When the reaction AlH3(N(CH3)3)* → AlH2(N(CH3)3)* + H* on Al-terminated Al3Ti(110) precovered with 6.4 I per nm² (surface cell area 1.4 nm²) is calculated with harmonic transition-state theory on RPBE//rev-vdW-DF2 (remark: the layer has a lower arrangement that the search missed; any barrier to entering the layer is left out; may be too fast, as any rise to the separated fragments isn't counted), the log10 of the reactive uptake coefficient at 300 °C, excluding site blocking by the layer is -8.8.
We ran optB86b-vdW on r2SCAN geometries on Be diffusion by exchange with a vacancy in Ni2Al3 (P-3m1) (Al-site substitutional–vacancy pair, vacancy also on the Al site) (remark: not checked against measurements; an upper bound; activation energies built on it missed their lab check) and found that its in-plane migration barrier, (001) plane is 0.91 eV, its E_m (3D), upper bound is 1.07 eV and its highest saddle-point energy for solute jumps, relative to the most stable solute–vacancy pair is 0.90 eV.
We ran hybrid DFT (HSE06) on Ni replacing Si in zircon (ZrSiO4) (remark: less sure for a partly filled d or f shell; the host's gap may be too narrow; this method missed its lab check) and found that its (+/0) thermodynamic transition level above the valence band edge is 0.49 eV, its (+/0) thermodynamic transition level below the conduction band edge is 5.97 eV, its (0/-) thermodynamic transition level above the valence band edge is 1.16 eV, its (0/-) thermodynamic transition level below the conduction band edge is 5.30 eV, its (-/2-) thermodynamic transition level above the valence band edge is 3.33 eV and its (-/2-) thermodynamic transition level below the conduction band edge is 3.13 eV.
When the complex formed by Cl replacing C and Ga replacing Si in 4H-SiC (4H host, defect with charge 0 and Cs point-group symmetry) is calculated with DFT (r2SCAN), the average Cl–Si bond length (2 bonds of the defect Cl, 96-site supercell, single k-point) is 2.229 Å and the total spin moment m_spin is 0 μB.
We ran PBEsol on HSE06 geometries on the complex formed by C replacing O and Si replacing Ga in monoclinic Ga2O3 (charge 0, spin 1/2, on the Ga site with 4 O at a mean 1.84 Å and the O site with 3 Ga at a mean 1.87 Å, about C1 symmetry, nucleus: O with 3 Ga at 1.85 to 1.94 Å, 2.97 Å from the atom with the most spin) and found that its a_iso(¹⁷O) is -8.38 MHz, its anisotropic ¹⁷O hyperfine coupling constant b (A∥ = a + 2b) is -5.05 MHz, its electric quadrupole interaction constant eQV_zz/h of O-17 is 6.52 MHz and its Voronoi spin population of the atom is 0.035 electrons.
We ran hybrid DFT (HSE06) on the complex formed by Zn replacing Ga and a N vacancy in hexagonal GaN (M_tot = 0 μ_B at q = +2, M_tot = 1 μ_B at q = +1) (remark: one charge is never the lowest (negative U)) and found that its (2+/+) thermodynamic transition level above the valence band edge is 0.98 eV and its (2+/+) thermodynamic transition level below the conduction band edge is 2.23 eV.
When an O atom (bonded to 2 Ga and 1 Zn at 1.81 to 2.03 Å) in amorphous In-Ga-Zn-O (In:Ga:Zn = 1:4:1) (no defects, quench #3) is calculated with DFT (r2SCAN) (remark: such values missed their lab check; a learned potential made the glass), the ¹⁷O quadrupolar coupling constant C_Q is 5.36 MHz and the quadrupolar asymmetry parameter η_Q is 0.25.
When a C atom (in a molecule with no bond to the surface; bonded to 2 H, N and C; C-N 1.46 Å, C-C 1.52 Å) of intact adsorbed Ta(NtBu)(NEt2)3 on Si3N4(0001) (β phase, NH2: 6.0 nm⁻², NH: 6.0 nm⁻²) (surface coverage 0.67 nm⁻²) is calculated with HSE06 ΔSCF on r2SCAN+rVV10 geometries (remark: not checked against measurements), the core-level C 1s binding-energy shift (relative to C bonded to 2 H, N and C in gaseous Ta(NtBu)(NEt2)3, a mean over 6 such atoms) is -1.40 eV.
We ran DFT (LDA) on tetragonal (P42/nmc) ZrO2 with Ga on 6.25% of the cation sites and compensating vacancies on 1.56% of the O sites (clamped to the polar phase's (001) plane at +1% biaxial strain, in its own lowest orientation, one quasi-random Zr30Ga2O63 cell) (remark: the same calculation in r2SCAN+rVV10 missed its lab check) and found that its total energy difference with respect to the Pca2_1 ferroelectric film is -1.8 meV per formula unit.
We ran DFT (r2SCAN) on an O atom (bonded to 1 In and 2 Zn; 2.90 Å from the defect) at interstitial H (charge -1; as a hydroxyl; nearest metals In at 2.7 Å, Zn at 2.7 Å, Zn at 2.7 Å, Ga at 2.9 Å and Zn at 3.0 Å) in amorphous In-Ga-Zn oxide (In:Ga:Zn = 2:1:2) (remark: such values missed their lab check; a learned potential made the glass; metals trap two of the electrons, and in HSE06 such forms are almost never as stable as charge +1; includes a lasting rearrangement of the glass) and found that its ¹⁷O quadrupolar coupling constant C_Q is 5.74 MHz and its quadrupolar asymmetry parameter η_Q is 0.44.
We ran r2SCAN+rVV10//rev-vdW-DF2 on the reaction Ni(CO)4* → Ni(CO)3* + CO* on Al/Ni-terminated NiAl(110) precovered with 4.3 C2H5 per nm² (0.94 nm² cell) (remark: the same calculation in rev-vdW-DF2 missed its lab check on clean surfaces' barriers; the layer rearranges into a higher form than its reference, and a lower one may exist) and found that its intrinsic activation energy of the surface step, from the adsorbed reactant is 0.09 eV.
We ran DFT-PBEsol on O-deficient, Ba-doped monoclinic HfO2 (P21/c), 6.25% of cation sites holding Ba and 3.12% of O sites empty for charge neutrality (epitaxially strained to the (111) plane of the polar phase at -2% biaxial strain, in its own lowest-energy orientation, single Hf30Ba2O62 SQS) (remark: not checked against measurements; the monoclinic phase is strongly distorted) and found that its total energy difference with respect to the Pca2_1 ferroelectric film is -1.3 meV per formula unit.
When wurtzite ZnO with 16.7% Na and 16.7% B on the cation sublattice (stress-free, Zn32Na8B8O48 SQS supercell, one configuration) is calculated with DFT-PBEsol (remark: the same calculation in r2SCAN+rVV10 missed its lab check), the basal-plane high-frequency permittivity ε_∞,11, 3 ∥ c is 4.07 and the optical dielectric constant along the c-axis is 4.17.
When Al(N(CH3)2)2Br/Al-terminated D0₂₃-ZrAl3(110) is calculated with optB88-vdW//rev-vdW-DF2 (remark: the same calculation in rev-vdW-DF2 missed its lab check), the adsorption energy E_ads (negative = bound) is -3.06 eV and the ΔE_f (vs. Al(s), HBr(g), CH4(g), NH3(g), H2(g)) is -1.18 eV.
We ran DFT (r2SCAN) on the complex formed by N replacing O and Si replacing Hf in HfZrO4 (Pc) (polar orthorhombic phase, Hf and Zr in alternate (001) planes, charge -1, at a 4-fold site of O, C1 symmetry, local vibrational mode: the 2nd highest of 3) (remark: its lab check passed, but had no case like this) and found that its Δω_harm (²⁸Si→³⁰Si at defect Si) is -11.2 1/cm and its harmonic ¹⁴N → ¹⁵N isotope shift for the defect N atom is -1.2 1/cm.
When Si on La's site in hexagonal La2O3 (P-3m1) (net spin 0 μB at charge +1 and 1 μB at charge 0) is calculated with r2SCAN + one-dimensional multiphonon theory with HSE06 coupling (remark: one charge is never the lowest (negative U); depends on the cell's size; from an extrapolated curve; such values missed their lab check badly, and real capture can be far faster), the direct multiphonon electron capture cross-section at 300 K, charge state +1 is 2.4e-15 cm².